Calculated properties

Compound & Case & Method & Remark & Lower estimate of log10 of the relative uptake rate, Cu(111) vs. Al$_{2}$O$_{3}$, at T = 150 °C & Lower estimate of log10 of the relative uptake rate, Cu(111) vs. Al$_{2}$O$_{3}$, at T = 250 °C & Lower estimate of log10 of the relative uptake rate, Cu(111) vs. Al$_{2}$O$_{3}$, at T = 350 °C & Upper bound for the uptake rate on Cu(111) relative to that on Al$_{2}$O$_{3}$, as log10, at 150 °C & Upper bound for the uptake rate on Cu(111) relative to that on Al$_{2}$O$_{3}$, as log10, at 250 °C & Upper bound for the uptake rate on Cu(111) relative to that on Al$_{2}$O$_{3}$, as log10, at 350 °C \\
\hline
clean (111) surface of copper in comparison with amorphous Al$_{2}$O$_{3}$ bearing 7.2 OH per square nanometer & initial uptake of HfCl4 after the inhibitor pyridine (100 Pa; a layer with a one-molecule gap in each cell wherever it stays), precursor at 10 Pa & transition-state theory on optB88-vdW//r²SCAN+rVV10 (no better than guessing on published processes) & r2SCAN+rVV10 missed its lab check on sticking probabilities; first steps on ideal surfaces, not a film's selectivity; one patch of a glass that a learned potential made; the limits are for a further step that takes 1 s or no time; the slab has a lower form; this approach missed its lab check on selectivity; uptake on Al2O3 may be too high; uptake on Cu(111) is rough & -8.1 & -9.6 & -10.6 & 0.0 & 0.0 & 0.0 \\